At the HSE06 level, ordered Mg0.4Cd0.6S0.8Te0.2(11-20) surface (R3m) (4.2 Å film) shows a mean distance to the nearest neighbour of 2.447 Å, a distance between the film's outermost nuclei of 2.781 Å and a shortest distance between two atoms of 2.354 Å.
At the LDA level, a sheet of PtSnMoS6 (P312) (2 layers) (remark: doubtful: the cells may differ in a second way, such as a distortion that only some of them made, so their differences needn't come from the stated change) shows an ionization energy of 6.0 eV.
At the HSE06 level, Y5FeTe4 (I4/m) shows a volume of 28 Å³/atom.
At the vdW-DF-cx level, P substituting for Sb in a sheet of GeSbTe3 (1 in 8) (remark: doubtful: it includes the strain energy of another functional's geometry) shows a substitution energy of 0.7 eV.
According to r2SCAN, TaSnSe2 (P-6m2) has a lattice constant a of 3.437 Å and a lattice constant c of 9.239 Å.
According to PET-OMAD-S (machine-learned potential), Y5Sc3As2P6 (R-3m) has an elastic Debye temperature of 420.8 K.
According to PBEsol, Sr5Sn2(001) surface (C2/c) (4.2 Å film) has an ionization energy of 2.5 eV.
At the HSE06 level, Na2ZrTeO6 (R-3) shows a calculated band gap of 4.7 eV.
According to PET-MAD-S 1.6 (machine-learned potential), ordered Mg0.4Hg0.2Zn0.4Te (Imm2) has a volume of 32 Å³/atom.
According to HSEsol, CuTiO3 (P-1) has a calculated widest gap near the Fermi level of 3.357 eV, a calculated gap between filled and empty levels of 3.357 eV and a largest spin moment on one atom of 0.750 μB.
At the r2SCAN level, Mg substituting for Zn in LaPt4Zn (Cmmm) (1 in 6) shows a lattice constant a of 5.540 Å, a lattice constant b of 8.959 Å, a lattice constant c of 4.443 Å, a mean distance from the doped site to its 8 nearest neighbours of 2.679 Å and a change in volume per atom of 0.499 %.
At the DSH level, V_{Ac} (q = 0) in Ac2MnO2Se2 (P-1) (28-atom cell) shows a calculated widest gap near the Fermi level of 1.804 eV, a calculated gap between filled and empty levels of 1.804 eV, a net spin moment of the cell of 1 μB and a largest spin moment on one atom of 4.357 μB.
At the HSE06 level, Se substituting for S (site 1 of 2) in Nb2S (C2/m) (1 in 12) (remark: doubtful: it includes the strain energy of another functional's geometry) shows a substitution energy of 0.5 eV.
At the optPBE-vdW level, Rb2MgCl2Br2(100) surface (I4/mmm) (12.5 Å film) shows a surface energy of 0.3 J/m2.
At the r2SCAN level, La2Y2Ge2O (I4/mmm) shows a volume of 24 Å³/atom.
According to DD-RSH-CAM, Ga_{Zr} in monoclinic ZrO2 (1 in 8) (remark: doubtful) has a net spin moment of the cell of 1 μB.
At the TM level, Y2ZnIn(110) surface (Fm-3m) (5.1 Å film) (remark: doubtful: it includes the strain energy of another functional's geometry) shows a surface energy of 1.3 J/m2.
At the PET-OMAD-S+D3(BJ) (machine-learned potential) level, BeCd4SSe4 (R3m) shows a lowest optical phonon at the zone centre (negative if imaginary) of 22.94 cm⁻¹.
At the r2SCAN+SOC level, Mg2LaZn2Sn2(11-20) surface (R-3m) (11.7 Å film) shows a work function of 3.8 eV.
According to r2SCAN+rVV10, Na_{Cs} (10-fold site) in Cs3MnI5 (I4/mcm) (1 in 12) has a net spin moment of the cell of 20 μB and a largest spin moment on one atom of 4.507 μB.
At the r2SCAN level, a neutral As-on-P antisite (site 3 of 3) in Al7P3As4 (P1) (28-atom cell) shows a mean outward shift of the defect site's first shell of neighbours of 0.059 Å and a largest shift of a host atom of 0.064 Å.
According to PBEsol, ordered In0.2Ga0.8Sb(100) surface (I-4) (4.9 Å film) has a surface energy of 0.7 J/m2.
At the LDA level, Hf_{Pu} in PuIr2 (Fd-3m) (1 in 8) shows a density of states within about 0.4 eV of the Fermi level of 2.043 states/eV per atom, a spin polarisation near the Fermi level of 65.82 %, a net spin moment of the cell of 33.3 μB and a largest spin moment on one atom of 4.685 μB.
At the PBEsol+DMFT level, a (11-20) film of MnCuGa (about 8 Å thick, with Li for the outermost Cu) shows a largest lasting moment of a d shell in the paramagnet of 3.387 μB and a largest instantaneous moment of a d shell of 3.552 μB.
According to r2SCAN, ordered Mg0.5Cd0.5S0.5Se0.5 (P4/mmm) has a volume of 21 Å³/atom.
According to r2SCAN, BaLaAu2Zn2 (P-3m1) has a density of states within about 0.4 eV of the Fermi level of 0.706 states/eV per atom.
At the r2SCAN level, a neutral Mg-on-Ga antisite in MgPt2Ga (P63/mmc) (32-atom cell) shows a mean outward shift of the defect site's first shell of neighbours of 0.062 Å and a largest shift of a host atom of 0.063 Å.
According to AM05, ScInS2 (P63/mmc) has a mean electron mass of 0.40 m_e.
At the r2SCAN+rVV10 level, Ti_{Sc} in Mg2ScTaO6 (R3) (1 in 4) (remark: doubtful: it includes the strain energy of another functional's geometry) shows a substitution energy of 2.1 eV.
According to PBEsol, FeIr5 (Cm) has a density of states within about 0.2 eV of the Fermi level of 1.111 states/eV per atom, a spin polarisation near the Fermi level of 12.56 %, a shear modulus (Hill average) of 159.2 GPa, a Young's modulus (Hill average) of 412.8 GPa, a largest spin moment on one atom of 2.467 μB and a Poisson's ratio (Hill average) of 0.296.
At the N12 level, N_{O} (3-fold site) in SrTi2Nb2O6 (Cmmm) (1 in 18) (remark: doubtful: it includes the strain energy of another functional's geometry) shows a substitution energy of 3.3 eV.
At the r2SCAN level, Cu_{Ni} in Zr2NiGe2 (C2/m) (1 in 6) shows a substitution energy of 0.7 eV.